RbCaSb, (100) slab, about 11 Å thick, with strontium in place of the outermost calcium
functional: HSEsol
computed energy band gap: 1.4 eV

Ba6Sr8Ni (R-3)
functional: HSE06
computed energy band gap: 0.0 eV

monoclinic Pb<sub>5</sub>CdS<sub>6</sub> (C2/m)
functional: r²SCAN
computed energy band gap: 1.1 eV

monoclinic Ti<sub>2</sub>NbC (010) (C2/m), film thickness 10.6 Å
functional: HSE06
computed energy band gap: 0.0 eV

cubic Ni<sub>8</sub>N (111) (Fm-3m), film thickness 8.2 Å
functional: HISS
computed energy band gap: 0.0 eV

IrGaGe2 (Cmcm)
functional: HSE06
computed energy band gap: 0.0 eV

tetragonal Ba<sub>2</sub>SrMnSO<sub>5</sub> (I4mm)
functional: r²SCAN
computed energy band gap: 0.0 eV

Sc4ZrAg5 (P4/mmm), (110) surface, 9.5 Å film
functional: HSE06
computed energy band gap: 0.0 eV

rhombohedral HfPd<sub>4</sub>Al<sub>3</sub> (11-20) (R-3m), film thickness 11.0 Å
functional: HSE06
computed energy band gap: 0.0 eV

rhombohedral Ta<sub>4</sub>Mo<sub>3</sub> (R-3m)
functional: HSE06
computed energy band gap: 0.0 eV

MgPd<sub>6</sub>Ga<sub>8</sub>, (10-11) slab, thickness t ≈ 12 Å (ordered-cell indices)
functional: HSE06
computed energy band gap: 0.0 eV

tetragonal Rb<sub>4</sub>GaI<sub>5</sub> (100) (I4), film thickness 11.2 Å
functional: PBEsol
computed energy band gap: 3.2 eV

monoclinic YO<sub>2</sub> (C2/m)
functional: HSE06
computed energy band gap: 5.7 eV

triclinic Ni<sub>4</sub>Al<sub>2</sub>Si<sub>5</sub>Ge (P1)
functional: HSE06
computed energy band gap: 0.0 eV

monoclinic Cu<sub>2</sub>C<sub>2</sub>N<sub>2</sub>SeS (Pm)
functional: GW (G0W0@HSE06)
computed energy band gap: 3.5 eV

orthorhombic TiTaMo<sub>4</sub> (010) (Cmmm), film thickness 19.1 Å
functional: r2SCAN+SOC
computed energy band gap: 0.0 eV